RbZn4P3 [R-3m] by TASK -> conduction-band effective mass 0.31 m₀
monoclinic Ga2AlP3 [Cm, no. 8], under 2 GPa by GLLB-SC (remark: doubtful) -> conduction-band effective mass 0.30 m₀